Crystal & Space group & Method & Average nearest-neighbor distance at the 4-coordinate N site [Å] \\
\hline
In2Al2NAs3 & Pm & LDA & 2.073 \\
Ga$_4$Al$_2$P$_3$N$_3$ & Pm, No. 6 & PBEsol & 2.026 \\
GaAl$_2$N$_2$As & Cm, No. 8 & PBEsol & 1.992 \\
In$_3$Al$_3$NSb$_5$ & Pm, No. 6 & PBEsol & 2.156 \\
Ga$_4$Al$_2$N$_5$Sb & Pm, No. 6 & PBEsol & 1.990 \\
In2Ga5N2Sb5 & Cm & PBEsol & 1.991 \\
Al$_3$In$_2$N$_3$Sb$_2$ & Cm, No. 8 & PBEsol & 2.095 \\
In$_2$GaN$_3$ & Cm, No. 8 & PBEsol & 2.092 \\
Mg$_3$N$_2$O$_8$ & P2$_1$/c, No. 14 & PBE & 1.388 \\
In$_4$NSb$_3$ & Cm, No. 8 & PBEsol & 2.275 \\
Ga$_7$AlN$_3$As$_5$ & Cm, No. 8 & PBEsol & 2.064 \\
CdNTe$_3$ & C2/m, No. 12 & PBE+D3(BJ) & 2.338 \\